DFT results

formula & case & theory & remark & result \\
\hline
otherwise H-covered Si(001)-2×1 under −3.0% in-plane strain & reaction Cl* + H* → HCl(g) (recombinative desorption) at the two atoms of one dimer (Si-Cl and Si-H), 2.22 nm² surface cell & r²SCAN+rVV10 & the saddle may be that of another motion & zero-point correction to the activation barrier -0.05 eV \\
α-cristobalite SiO2(101) with 4.9 Si-H per nm² & etch step (*O)3SiH + H2O(g) → (*O)3Si(OH) + H2(g) (H2O replacing H), 1.63 nm² surface cell & r²SCAN+rVV10 & - & zero-point correction to the activation barrier (from the adsorbed state) -0.08 eV; zero-point correction to the transition-state energy (relative to the separated reactants) -0.02 eV; zero-point correction to the adsorption energy before reaction 0.06 eV; zero-point correction to the reaction energy (from the separated reactants to the separated products) -0.16 eV \\